Computed values

titanium oxide (TiO2) (Pnma), (001) surface plane, 4.5 Å slab by Buckingham (force field) → surface energy γ 0.73 J m-2; vs measured: TiO2 (rutile, P42/mnm): mean surface energy 2.2 J/m² (anhydrous surface)